[r2SCAN with semicore states] low-density a-InGaZnO4 model with ρ = 5.24 g·cm⁻³, O atom (bonded to 1 In and 2 Ga at 1.82 to 2.24 Å), defect-free, quenched sample 6 (remark: such values missed their lab check; a learned potential made the glass): ¹⁷O NMR quadrupolar coupling parameter C_Q = 5.06 MHz